Within LAK with a full core hole on r2SCAN geometries, an O atom (of a hydroxyl; neighbours In at 2.21 Å (which has 6 O), In at 2.33 Å (6 O), In at 2.44 Å (5 O); H at 1.005 Å; 1.01 Å from the defect) at interstitial H (charge +1; as a hydroxyl; nearest metals In at 2.5 Å, In at 2.6 Å, In at 2.7 Å, In at 2.7 Å and In at 3.0 Å) in amorphous 5:1:3 indium-gallium-zinc oxide (remark: such values missed their lab check; a learned potential made the glass) is found to have a defect-induced shift of the same atom's O K-edge onset of 1.57 eV and an O K-edge XANES centroid shift (same atom, with defect minus without) of 1.31 eV. Within ωB97M-V//ωB97X-D3(BJ), gaseous Si(OtBu)⁻ (anion of: (tert-butoxo)silicon) is found to have a 2S+1 (ground state) of 3. electron-impact ion-pair formation from gas-phase Pt(CO)2(OH2) producing Pt(CO)(OH2)⁻ and CO⁺ was studied in CCSD(T)//ωB97X-D3(BJ) (remark: not checked against measurements), where its thermochemical onset at 0 K equals 14.21 eV. layered hexagonal phase of ZnO with a beryllium cation fraction of 8.33%, constrained to stay flat (zero stress, one Zn44Be4O48 special quasirandom structure (SQS)) was studied in DFT-PBEsol (remark: not checked against measurements), where its cell length a equals 3.338 angstrom and its lattice constant c equals 4.556 angstrom. The reaction [C2H5O]* + Hf(NMe2)4 → NMe2* + [C2H5O]Hf(NMe2)3 (Hf(NMe2)4 = tetrakis(dimethylamido)hafnium) at a full inhibitor layer of ethanol (bound by EtOH + OH* → C2H5O* + H2O; 4.5 per nm²) on hydroxylated monoclinic ZrO2(-111), with 4.5 bridging OH per nm² (1.33 nm² cell, gas at 10 Pa) was studied in transition-state theory on HSE06-D3(BJ)//r2SCAN+rVV10 (remark: not checked against measurements; from a constrained structure, not a true saddle; other bonds change too; with estimated vibrations), where its base-10 logarithm of the reverse rate coefficient in s⁻¹ at 250 °C equals 6.2. the bond-breaking step that turns adsorbed TiHF into adsorbed TiH plus fluorine adatom on N/Ti-terminated TiN(100) was studied in rev-vdW-DF2 (remark: this method puts whole depositions too far uphill), where its reaction energy relative to isolated adsorbed species, without coadsorbate interactions equals 1.48 eV. Within scalar-relativistic CCSD(T), a pair of neutral Ne and Sb atoms in vacuum (pair energy minus the sum of the isolated-atom energies, lowest state found) (remark: not checked against measurements) is found to have an interatomic potential at 0.5 Å of 1002.6 eV, an interatomic potential at 0.6 Å of 570.8 eV, an interatomic potential at 0.7 Å of 348.4 eV, an interatomic potential at 0.8 Å of 223.9 eV, an interatomic potential at 0.9 Å of 144.1 eV and an interatomic potential at 1 Å of 90.35 eV. the reaction RuCl* → Ru* + Cl* on Ru(0001) precovered with 11.8 O per nm² (1.02 nm² cell) was studied in RPBE//rev-vdW-DF2 (remark: this method puts whole depositions too far uphill), where its reaction energy relative to isolated adsorbed species, without coadsorbate interactions equals 0.86 eV. Within LDA on r2SCAN+rVV10 geometries, an orthorhombic (Pca2_1) Hf0.5Zr0.5O2(001) ferroelectric capacitor with Rh(110) electrodes at zero bias (8 cation planes thick, ordered alloy, fcc Rh strained to fit the film, abrupt single-domain model, polarization counted from cubic fluorite, polarized from bottom to top, with one O vacancy in the outermost layer at the bottom interface, one per 79 Å², neutral cell) (remark: not checked against measurements) is found to have a vacancy formation energy E_f (O2 reference at 0 K, no correction) of 3.60 eV. Within harmonic transition-state theory on rev-vdW-DF2, Ta(HI)NI2* decomposition to TaNI2* and HI* over the N-terminated (10-11) facet of epsilon-TaN (remark: this method missed its lab check on barriers; the saddle is mainly another motion than the bond's breaking; further bonds break past the saddle) is found to have a log10 k_fwd (s⁻¹) at 200 °C of 10.1, a log10 k_fwd (s⁻¹) at 300 °C of 10.5, a log10 k_fwd (s⁻¹) at 400 °C of 10.8 and a log10 of the reverse rate coefficient in s⁻¹ per surface site at 300 °C, for unit coverages of the reacting species of 5.0. Within scalar-relativistic LDA, a pair of neutral Ne and Al atoms in vacuum (pair energy minus the sum of the isolated-atom energies, lowest state found) (remark: not checked against measurements) is found to have an interatomic potential at 2.6 Å of -0.011 eV, an interatomic potential at 2.8 Å of -0.038 eV and an interatomic potential at 3 Å of -0.044 eV. the gas-phase reaction SnH3(OEt) → SnH2 + EtOH was studied in ωB97M(2)//PBE0-D3(BJ) (remark: not checked against measurements), where its single-step barrier height in enthalpy at 298 K equals 198.0 kJ mol⁻¹. Within B2GP-PLYP-D3(BJ)//ωB97X-D3(BJ), the gas-phase dissociative ionization e⁻ + Me2CO → CH3CO + CH3⁺ + 2 e⁻ (parent molecule: acetone) (remark: this method's mean absolute error is over its lab check's limit) is found to have a thermochemical onset at 0 K of 13.24 eV. An O atom (of a hydroxyl; neighbours In at 2.12 Å (which has 5 O), Zn at 2.24 Å (5 O), In at 2.28 Å (6 O); H at 1.009 Å; 1.01 Å from the defect) at interstitial H (charge +1; as a hydroxyl; nearest metals Zn at 2.5 Å, In at 2.7 Å, In at 2.7 Å, In at 2.7 Å and Zn at 2.9 Å) in amorphous In-Ga-Zn oxide (In:Ga:Zn = 2:1:3) was studied in r2SCAN ΔSCF (remark: a learned potential made the glass; includes a lasting rearrangement of the glass; without the cell's charged background, about 0.2 eV higher per unit of positive charge), where its ΔEB(O 1s) with respect to the pristine-film O average equals 1.15 eV. The reaction Ge (adatom) + Si (top layer) → Ge (top layer) + Si (adatom) (incorporation of an adatom) on clean Si(001)-2x1 with its in-plane lattice constant changed by +3.0% (cell cross-section 2.51 nm² parallel to the surface) was studied in r2SCAN+rVV10 (remark: includes a change in the dimers' buckling and spins), where its average distance from the Ge adatom to its bonded host neighbors equals 2.48 angstrom and its avg. Ge-host bond distance (top-layer site) equals 2.47 angstrom. An O atom (bonded to 2 In and 2 Zn; 3.40 Å from the defect) at interstitial H (charge -1; as H on metal; nearest metals Zn at 1.6 Å, In at 2.1 Å, In at 2.3 Å, Zn at 2.6 Å and Zn at 3.1 Å) in In-Zn-O in the amorphous phase (In:Zn at. ratio 1:1) was studied in DFT (r2SCAN) (remark: not checked against measurements; a learned potential made the glass; usually not the lowest form at this charge; includes a lasting rearrangement of the glass; without the cell's charged background, about 0.2 eV higher per unit of positive charge; with the core hole its sign may differ), where its initial-state O 1s core-level binding energy shift relative to the O average in the defect-free film equals 0.49 eV and its initial-state chemical shift of the O 1s XPS binding energy from the same atom's defect-free value equals 0.19 eV. RuHCl(CO)3 adsorbed on the (100) facet of RuAl with Al as the terminating layer was studied in rev-vdW-DF2 (remark: some starts fell apart, so it may be short-lived), where its net QTAIM charge on the adsorbate equals -2.18 e, its work function change upon adsorption at one adsorbate per 1.07 nm² equals 1.50 eV and its highest unscaled harmonic adsorbate frequency ω_max equals 2027 cm⁻¹. the gas-phase dissociative electron attachment e⁻ + InBrI → InI⁻ + Br was studied in B2GP-PLYP-D3(BJ)//ωB97X-D3(BJ) (remark: not checked against measurements), where its thermochemical onset at 0 K equals 0.87 eV. a pair of neutral Ca and Pb atoms in vacuum (lowest-energy electronic solution found) was studied in scalar-relativistic r2SCAN, where its energy of the highest occupied orbital at an internuclear distance of 0.7 Å equals -3.76 eV, its energy of the highest occupied orbital at an internuclear distance of 0.8 Å equals -2.78 eV, its energy of the highest occupied orbital at an internuclear distance of 0.9 Å equals -3.49 eV, its energy of the highest occupied orbital at an internuclear distance of 1 Å equals -3.48 eV, its energy of the highest occupied orbital at an internuclear distance of 1.1 Å equals -4.20 eV and its energy of the highest occupied orbital at an internuclear distance of 1.2 Å equals -4.00 eV. a parallel bilayer of WSe2 with its upper layer shifted 1/6 of the cell's long diagonal from AbA AbA stacking (at -1% biaxial strain, sites lettered from the bottom, anions in capitals, AbA BcB is at 1/3) was studied in r2SCAN+rVV10 (remark: not checked against measurements), where its relative energy with respect to AbA BcB stacking equals 41.40 meV per unit cell, its interlayer separation measured between the facing planes of atoms equals 3.633 angstrom and its electrostatic potential jump from the vacuum below to the vacuum above equals -7.4 mV. the gas-phase reaction BH2(OtBu) → BH + tBuOH was studied in transition-state theory on PBE0-D3(BJ) (remark: not checked against measurements; the saddle lies below the separated products), where its log10 k_uni (s⁻¹) in the high-pressure limit at 200 °C equals -38.5, its log10 k_uni (s⁻¹) in the high-pressure limit at 300 °C equals -28.7 and its log10 k_uni (s⁻¹) in the high-pressure limit at 400 °C equals -21.7. Within DFT-PBEsol, the tantalum rhodium phosphide TaRhP in Pnma (DFT-r2SCAN optimised structure, b0 < a0 < c0) is found to have an average Fermi velocity of 3.06 ×10⁵ m/s. O-site vacancy in an amorphous InGaZnO4 model cooled at 270 K/ps (simulation cell of 168 atoms, sample ID 6) was studied in HSE06 (relaxed in HSE06) + transition-state theory with r2SCAN prefactors (remark: a learned potential made the glass; not checked against measurements), where its log10 defect diffusivity (cm²/s), 100 °C, EF at conduction band minimum, trapping at q = 0 equals -17.9, its log10 defect diffusivity (cm²/s), 200 °C, EF at conduction band minimum, trapping at q = 0 equals -14.3, its log10 defect diffusivity (cm²/s), 300 °C, EF at conduction band minimum, trapping at q = 0 equals -12.1 and its log10 defect diffusivity (cm²/s), 400 °C, EF at conduction band minimum, trapping at q = 0 equals -10.5. tetragonal-phase (P4mm) PbZr0.5Ti0.5O3(001) with SrO-terminated SrMoO3(001) top and bottom contacts shorted together (17 cation planes thick, ending in (Zr,Ti)O2, ordered alloy, cubic perovskite SrMoO3 strained to fit the film, abrupt single-domain model) was studied in TASK on r2SCAN+rVV10 geometries (remark: the same calculation in r2SCAN+rVV10 missed its lab check; carriers spilled into the film in r2SCAN+rVV10, so barriers and fields reflect a pinned band edge, not the interface; includes any change in the interface's bonding), where its change in electron Schottky barrier height on polarization reversal (P away from minus toward the electrode) equals 2.17 eV.